DFT results

C11H12O4 (space group Cc)
functional: r2SCAN+rVV10
conduction-band effective mass along b: 4.1 mₑ
effective electron mass along c*: 5.7 mₑ
electron effective mass along [100]: 22 mₑ

AgSb2Te3 (space group #71)
functional: r2SCAN+rVV10
abs. cross section per particle volume (small sphere in water, 400–700 nm): 9.5 μm²/μm³
abs. cross section per particle volume (small sphere in water, 700–1350 nm): 2.0 μm²/μm³

RhSbTe (space group P21/c)
functional: DFT-r2SCAN
imaginary part of the interband dielectric function at 0.5 eV: 2.5
imaginary part of the interband dielectric function at 0.75 eV: 3.7
imaginary part of the interband dielectric function at 1 eV: 4.1
imaginary part of the interband dielectric function at 1.25 eV: 9.1
imaginary part of the interband dielectric function at 1.5 eV: 17
imaginary part of the interband dielectric function at 2 eV: 24

C16H8O10V2 (space group I4122)
functional: r2SCAN+rVV10
E_form: -0.74 eV atom⁻¹

Pd6Au2Si (space group Amm2)
functional: DFT-r2SCAN
imaginary part of the interband dielectric function at 3 eV: 10
imaginary part of the interband dielectric function at 5 eV: 5.3

C3H5N7O5 (space group #4)
functional: r2SCAN+rVV10
nearest-neighbour bond length d(H–N): 1.03 Å
nearest-neighbour bond length d(C–H): 1.08 Å
nearest-neighbour bond length d(C–O): 1.22 Å
nearest-neighbour bond length d(O–N): 1.22 Å
nearest-neighbour bond length d(C–N): 1.31 Å

La2Pt3GeSi4 (space group P-4m2)
functional: DFT-r2SCAN
magnitude of e²qQ/h at the Ge site: 73.6 MHz
position of the highest-frequency peak in the germanium NQR spectrum: 12.3 MHz

BaNiPuS4 (space group #2)
functional: DFT-r2SCAN
me*: 5.20 mₑ

NiTeSe4 (space group #12)
functional: r2SCAN+rVV10
EF-referenced center of mass of the occupied Se 4p partial DOS: -3.32 eV

ScPd5Ga2 (space group #139)
functional: DFT-r2SCAN
shear elastic modulus: 64.7 GPa
E-modulus: 171 GPa
Poisson ratio (ν): 0.32
ρ: 9.88 g/cm3
K: 161 GPa
universal elastic anisotropy index: 0.48

La6CoIr2Pt (space group #146)
functional: DFT-r2SCAN
E_form: -0.59 eV atom⁻¹

C14H12ClNO2S (space group P-1)
functional: r2SCAN+rVV10
formation energy relative to the convex hull: 222 meV per atom
atomisation energy per atom: 5.03 eV atom⁻¹
ρ: 1.54 g/cm3

YHf2Ru3 (space group #123)
functional: DFT-r2SCAN
density of states at the Fermi level with spin-orbit coupling: 0.30 per eV per atom
binding energy per atom relative to free atoms (SOC included): 6.44 eV atom⁻¹

Co2Ga (space group #139)
functional: DFT-r2SCAN
mean atomic volume: 11.7 Å^3/atom

Cs2GaF5 (space group #123)
functional: DFT-r2SCAN
me*: 0.57 mₑ

YHfCoAs2 (space group #186)
functional: DFT-r2SCAN
electron density-of-states effective mass: 2.3 mₑ
effective conduction band density of states (300 K): 9e+19 per cm³
spacing of the two lowest CBs: 0.06 eV
mh: 0.44 mₑ
density of states effective mass of holes: 1.4 mₑ
hole effective density of states (Nv) at room temperature: 4.3e+19 per cm³

Ni3OF5 (space group #38)
functional: r2SCAN+U shifted to the HSE06 gap
long-wavelength refractive index: 1.69
high-frequency dielectric constant: 2.85
real part of the complex refractive index at 589 nm: 1.75
double refraction at long wavelengths: 0.168
birefringence at 589 nm: 0.231
energy at which direct absorption first reaches 1 per micrometre: 2.89 eV

Ta2Al3 (space group #43)
functional: DFT-r2SCAN
average interband ε₂ between 800 and 2500 nm: 32

La5YCu6 (space group #71)
functional: DFT-r2SCAN
La 5d partial density of states at the Fermi level per eV per La atom: 0.92
La 4f partial density of states at the Fermi level per eV per La atom: 0.12
Y 4d partial density of states at the Fermi level per eV per Y atom: 0.75
Cu 3d partial density of states at the Fermi level per eV per Cu atom: 0.11

K4MgNp3O12 (space group Im-3m)
functional: DFT-r2SCAN
formation energy relative to the convex hull: 12 meV per atom
atomisation energy per atom: 5.44 eV atom⁻¹
ρ: 6.07 g/cm3
formation energy per atom including spin-orbit coupling: -2.869 eV atom⁻¹

Ta4C3N (space group Pm-3m)
functional: DFT-r2SCAN
abs. cross section per particle volume (small sphere in water, 400–700 nm): 33 μm²/μm³
abs. cross section per particle volume (small sphere in water, 700–1350 nm): 2.1 μm²/μm³

BaMgF6 (space group #12)
functional: DFT-r2SCAN
K0: 56 GPa

TlAsS2O8 (space group R-3)
functional: DFT-r2SCAN
main component Vzz of the EFG tensor at Tl: 7.15 ×10²¹ V/m²
EFG asymmetry parameter η at the Tl site: 0.00
main component Vzz of the EFG tensor at As: 0.65 ×10²¹ V/m²
EFG asymmetry parameter η at the As site: 0.00
magnitude of e²qQ/h at the As site: 4.90 MHz
position of the highest-frequency peak in the arsenic NQR spectrum: 2.45 MHz

MnIBr (space group #14)
functional: r2SCAN+U+rVV10
main component Vzz of the EFG tensor at Mn: 0.56 ×10²¹ V/m²
EFG asymmetry parameter η at the Mn site: 0.71
magnitude of e²qQ/h at the Mn site: 4.46 MHz
position of the highest-frequency peak in the manganese NQR spectrum: 1.24 MHz
main component Vzz of the EFG tensor at I: -1.77 ×10²¹ V/m²
EFG asymmetry parameter η at the I site: 0.80